Calculated properties

r²SCAN+rVV10 run on Ru(0001) with one fcc-bound H atom per top-layer Ru atom, Cl atom (bonded to 3 Ru of the surface) of adsorbed atomic Cl, surface coverage 0.99 nm⁻² finished: minimum adsorbate–substrate bond length d(Cl–Ru) = 2.51 Å, largest Cl(adsorbate)–Ru(surface) bond distance = 2.52 Å, vertical offset Δz from the highest non-H atom of the pre-adsorption surface = 2.0 Å